Calculated properties

Q: What does MACE-MPA-0 (machine-learned potential) give for Ag5CrP in P4/mmm, no. 123 (remark: not the ground state)?
A: The c44 is 28.94 GPa, the Poisson's ratio νH in the Hill approximation is 0.348, the polycrystalline longitudinal sound velocity is 3.712 km s⁻¹, the polycrystalline transverse sound velocity is 1.791 km s⁻¹ and the Debye temperature derived from elastic moduli is 227.2 K.